## AlBN2 (P-4m2)
PBEsol results
static dielectric constant: 9.7

## trigonal Fe2Mn (P-3m1)
MACE-MPA-0 (machine-learned potential) results
remark: without LO-TO splitting
highest zone-center phonon: 228 cm-1

## SnMoS2Se2 (Pm)
PBEsol+DMFT results
largest lasting moment of a d shell in the paramagnet: 0.296 μB
largest instantaneous moment of a d shell: 1.851 μB
mass enhancement of the quasiparticles: 1.193

## Cd6TiO8 (Fm-3m), at 4 GPa
MGGAC results
hole mass (harmonic mean over directions): 0.876 m_e